DFT results

formula & space group & system & theory & remark & result & experimental value \\
\hline
orthorhombic Y3AlO6(010) surface & Cmc21, orthorhombic & outermost layer 2 O, subsurface O & r²SCAN & - & offset of occupied surface levels above the VB edge 0.93 eV; onset of empty surface states below the bulk CB edge 0.65 eV; directionally averaged tensile surface stress -1.5 N/m & - \\
β-Mo2N(110) surface & - & outermost layer Mo2N, subsurface Mo2N & r²SCAN & - & directionally averaged tensile surface stress -0.4 N/m & - \\
orthorhombic K2CuNbS4(010) surface & Fddd, orthorhombic & outermost layer 2 S, subsurface K2CuNb, from the bulk band edges & HSE06 & - & E_vac − E_CBM 3.06 eV & - \\
orthorhombic ScNbO4 & Pnc2, orthorhombic & Cl on the O site (Cl(O)), site 4c at 0.19 0.21 0.29 & r2SCAN with HSE06 band edges & further charges may be stable & number of singly occupied orbitals in the +1 charge state 0.00; number of singly occupied orbitals in the 0 charge state 1 & - \\
hexagonal RbCd(CO3)F(0001) surface & P-6m2, hexagonal & outermost layer half a layer of RbF, subsurface CdCO3 & r²SCAN & - & offset of occupied surface levels above the VB edge 0.27 eV; directionally averaged tensile surface stress 0.3 N/m & - \\
rhombohedral Ba3(AsO4)2 & R-3m, rhombohedral & - & r²SCAN & - & enthalpy of formation -2.52 eV per atom & formation enthalpy = -3421.7 kJ/mol (298.15 K) \\
2H-WS2 & P63/mmc, hexagonal & interstitial Fe (Fe(i)) & r2SCAN+rVV10 with HSE06 band edges & - & 0–0 transition energy for hole capture starting from charge state 0 0.87 eV; lattice reorganization energy λ (h⁺ capture, initial q = 0) 0.17 eV; average vibrational quantum for hole capture by a center of charge 0 40 meV; Huang–Rhys factor (lower bound) for hole capture in the 0 charge state 4.3; crossing-point barrier for nonradiative multiphonon hole capture by the center in charge state 0 0.71 eV; photoluminescence peak energy for radiative recombination of a valence-band hole with the defect in charge state 0 0.70 eV & - \\
orthorhombic MgSiO3 & Pbca, orthorhombic & interstitial H (H(i)) & r2SCAN with HSE06 band edges & - & charge-state transition level (+1/−1) referenced to the VBM 4.54 eV; charge-state transition level (+1/−1) under the CBM 2.22 eV & - \\